Calculated properties

AsGa (#216), pure shear stress on the (111) plane in the [1$\bar{1}$0] direction; r2SCAN meta-GGA; distance between the Ga-As neighbours that the load stretches most (at 17.5% shear strain): 2.488 Å; distance between the Ga-As neighbours that the load stretches most (at 21% shear strain): 2.502 Å; distance between the Ga-As neighbours that the load stretches most (at 24.5% shear strain): 2.516 Å; distance between the Ga-As neighbours that the load stretches most (at 28% shear strain): 2.531 Å; distance between the Ga-As neighbours that the load stretches most (at 31.5% shear strain): 2.546 Å; distance between the Ga-As neighbours that the load stretches most (at 35% shear strain): 2.562 Å